First-principles data

Crystal, Space group, Functional, CIELAB lightness L*, CIELAB a*, CIE b*, Chroma C*
hexagonal Mo3InTe3, #176, r2SCAN+rVV10, 76, 0.00, -1, 1
tetragonal Ru3CoSr2Si4, #115, r2SCAN meta-GGA, 70, -3, 1, 3
hexagonal IrTiGe, #190, r2SCAN meta-GGA, 78, 3, -1, 3
monoclinic Al2Sr2Si, #12, r2SCAN meta-GGA, 73, -2, 4, 5
tetragonal CuTiGe2, #129, r2SCAN meta-GGA, 80, -2, 4, 5
tetragonal Ti5Ge2Sb, #140, r2SCAN meta-GGA, 75, 1, 3, 3
tetragonal Au3Ca5, #140, r2SCAN meta-GGA, 88, -2, 2, 3
orthorhombic Sn2GaIn8, #71, r2SCAN meta-GGA, 95, 0.00, 0.00, 0.00
rhombohedral Cd2Sc2C, #166, r2SCAN meta-GGA, 83, 0.00, 0.00, 0.00
cubic Bi4Ca12N3Se, #229, r2SCAN+rVV10, 64, -3, -4, 5
tetragonal Al2Ni5Sc, #139, r2SCAN meta-GGA, 81, -2, 5, 5
orthorhombic Ir5Rh7, #65, r2SCAN meta-GGA, 92, -1, 2, 2
orthorhombic GaZn5Pt6, #71, r2SCAN meta-GGA, 79, 1, 5, 5
monoclinic Nb4BSe5, #12, r2SCAN meta-GGA, 73, 4, 8, 9
Pd5AgGe2, Immm, r2SCAN meta-GGA, 78, 4, 4, 6
orthorhombic Ag2GeTe3, #44, r2SCAN+rVV10, 60, 0.00, -4, 4